DFT results

r2SCAN meta-GGA gives Ru₂Mg₃ in P4₁32 a formation energy of -0.14 eV atom⁻¹.

r²SCAN+rVV10 predicts that C₁₁H₁₂OS₂ in P-1 has a formation energy of -0.11 eV atom⁻¹.